At the r2SCAN+U level, Cu$_3$GeO$_4$ (space group Pmn2$_1$) shows a principal component of the electric field gradient at the germanium site of -4.37 ×10²¹ V/m², an electric field gradient asymmetry η at the germanium nucleus of 0.14, a magnitude of e²qQ/h at the Ge site of 20.7 MHz and a Ge NQR frequency ν$_{NQR}$ (highest line) of 3.44 MHz.
According to r²SCAN, O$_7$Rh$_2$Zr$_2$ (space group Fd$\bar{3}$m) has an electron band mass of 0.96 m₀.
According to r²SCAN, MoSb$_2$V$_5$ (space group P$\bar{4}$m2) has a product of resistivity and electron mean free path along the least favourable axis of 20.5 ×10⁻¹⁶ Ω m².
At the r²SCAN level, CuNbNiZn (space group P4mm) shows a Ni–Zn nearest-neighbor distance of 2.48 angstrom, a Cu–Zn nearest-neighbor distance of 2.54 angstrom and a Nb–Ni nearest-neighbor distance of 2.67 angstrom.
At the r2SCAN with spin–orbit coupling level, BaCl$_8$PbSr$_2$ (space group Pmmm) shows a spin splitting ΔE$_{VB}$ of 0.00 meV, a valence-band spin-splitting strength α$_v$ of 0.00 eV Å, a spin-splitting energy ΔE (CB) of 0.00 meV and a conduction band spin splitting parameter α$_c$ of 0.00 eV Å.
According to r2SCAN+rVV10, LiTlPuCl5 (space group C2/c) has a J$_s$ of 0.25 T.
According to r2SCAN+rVV10, C$_{13}$H$_{16}$N$_2$O$_2$S (space group P$\bar{1}$) has a formation energy relative to the convex hull of 148 meV/atom, a cohesive energy of 4.79 eV atom⁻¹ and a crystal density of 1.42 g cm⁻³.
According to r2SCAN+rVV10, As$_2$TeZr (space group Pm) has a total DOS at the Fermi energy calculated with SOC of 0.008 per eV per atom.
According to r²SCAN, Ac$_5$I$_3$O$_{10}$Te$_2$ (space group C2/m) has a volume of 22.6 Å3/atom.
At the r2SCAN+rVV10 level, Br$_4$CdCsRb (space group P2$_1$/m) shows a mean atoms-in-molecules (AIM) basin volume for Cs of 40.6 Å³, a mean atoms-in-molecules (AIM) basin volume for Rb of 29.2 Å³, a mean atoms-in-molecules (AIM) basin volume for Cd of 20.4 Å³ and a mean atoms-in-molecules (AIM) basin volume for Br of 43.0 Å³.
At the r2SCAN+rVV10 level, HfRaS$_3$ (space group Pm$\bar{3}$m) shows a 11 component of the elastic stiffness tensor in Voigt notation of 169 GPa, a 12 component of the elastic stiffness tensor in Voigt notation of 41.2 GPa and a 44 component of the elastic stiffness tensor in Voigt notation of 43.2 GPa.
According to r²SCAN, N$_3$Sc$_2$Si$_3$Ti$_4$ (space group C2/c) has a PDOS(E$_F$) of scandium 3d orbitals per eV per atom of Sc of 0.57, a PDOS(E$_F$) of titanium 3d orbitals per eV per atom of Ti of 0.78, a PDOS(E$_F$) of silicon 3p orbitals per eV per atom of Si of 0.18 and a PDOS(E$_F$) of nitrogen 2p orbitals per eV per atom of N of 0.052.